Calculated properties

Compound & Case & Functional & Wiberg index of the scissile Ga–O bond to the leaving group & IAO atomic charge at the Ga centre [e] & IAO atomic charge on the departing O atom [e] \\
\hline
Ga(OH)F(H$_{2}$O)-OGa(OH)$_{2}$(H$_{2}$O) + HF + H$_{3}$O⁺ in water, first intermediate of Ga-O bond cleavage (cluster model of Ga$_{2}$O$_{3}$) & 3 further explicit waters, etchant at 1 mol/L, its parts already together, a path on which the metal first binds the new group; at this point: with the bond whole and a new group other than water on the metal & ωB97M-V/SMD//B3LYP-D4 & 0.42 & 1.39 & -0.82 \\